Calculated properties

| Compound | Case | Functional | Remark | Result |
|---|---|---|---|---|
| InGaZnO4 quenched into the amorphous state at 270 K ps⁻¹ | O atom (neighbours Zn at 1.85 Å (which has 4 O), Zn at 1.92 Å (4 O), In at 2.08 Å (6 O)), defect-free, quenched sample 2, 1 eV broadening, energy scale calibrated to ZnO's measured peak | LAK with a full core hole on r2SCAN geometries | not checked against measurements; a learned potential made the glass | peak cross-section of the O K-edge absorption (1st of 4 peaks) 0.89 Mb; peak cross-section of the O K-edge absorption (2nd of 4 peaks) 0.71 Mb; peak cross-section of the O K-edge absorption (3rd of 4 peaks) 0.45 Mb; peak cross-section of the O K-edge absorption (4th of 4 peaks) 0.50 Mb |
| amorphous ternary oxide containing indium and gallium in a mole ratio of 3 to 1 | O atom (of a hydroxyl; neighbours In at 2.19 Å (which has 6 O), In at 2.29 Å (6 O), In at 2.33 Å (6 O); H at 0.992 Å; 0.99 Å from the defect) at interstitial H (charge +1; as a hydroxyl; nearest metals In at 2.7 Å, In at 2.8 Å, In at 2.8 Å, In at 3.0 Å and In at 3.0 Å), 1 eV broadening, energy scale calibrated to ZnO's measured peak | r2SCAN with a full core hole | not checked against measurements; a learned potential made the glass; includes a lasting rearrangement of the glass | peak cross-section of the O K-edge absorption (1st of 2 peaks) 0.63 Mb; peak cross-section of the O K-edge absorption (2nd of 2 peaks) 1.49 Mb |